Calculated properties

With r2SCAN, we obtain for kotoite-type magnesium orthoborate a vibrational free energy (50 K) of 100 meV/atom, a vibrational free energy (100 K) of 99 meV/atom, a vibrational free energy (200 K) of 95 meV/atom, a vibrational free energy (298 K) of 85 meV/atom, a vibrational free energy (600 K) of 25 meV/atom and a vibrational free energy (1000 K) of -105 meV/atom.
Calculations on the Al 2p3/2 core level of GaAl3O6 (P-1) with HSE06 yield a binding energy from the valence band top of 71.23 eV.
Calculations on chromium metaphosphate (P2₁/c, No. 14) with r2SCAN+U and HSE06 yield a highest polar longitudinal frequency of 1342 cm-1.
Calculations on wollastonite (calcium metasilicate) (P1̄, No. 2) with r2SCAN yield a highest polar longitudinal frequency of 1135 cm-1.
With r2SCAN, we obtain for O6 Pt1 Te1 Zn1 (P3̄1c, No. 163) a nearest neighbours (Te–O) of 1.95 Å, a nearest neighbours (Pt–O) of 2.01 Å and a nearest neighbours (Zn–O) of 2.14 Å.
With r2SCAN+rVV10, we obtain for Ba2 Hf1 Mn1 Se5 (Cmc2₁, No. 36) a vibrational free energy (50 K) of 22 meV/atom, a vibrational free energy (100 K) of 16 meV/atom, a vibrational free energy (200 K) of -10 meV/atom, a vibrational free energy (298 K) of -48 meV/atom, a vibrational free energy (600 K) of -206 meV/atom and a vibrational free energy (1000 K) of -477 meV/atom.
With HSE06 + SOC, we obtain for K1 Sb1 Sn1 (P6₃mc, No. 186) a undoped conductivity over relaxation time (a, 300 K) of 7.7e-06 ×10¹⁸ per Ω m s, a undoped conductivity over relaxation time (a, 600 K) of 0.011 ×10¹⁸ per Ω m s, a undoped conductivity over relaxation time (a, 900 K) of 0.17 ×10¹⁸ per Ω m s, a undoped conductivity over relaxation time (c, 300 K) of 1.3e-05 ×10¹⁸ per Ω m s, a undoped conductivity over relaxation time (c, 600 K) of 0.018 ×10¹⁸ per Ω m s and a undoped conductivity over relaxation time (c, 900 K) of 0.24 ×10¹⁸ per Ω m s.
Calculations on Mn1 O4 Sb1 (Cmmm, No. 65) with r2SCAN+U (remark: without LO-TO splitting) yield a highest zone-center phonon of 751 cm-1.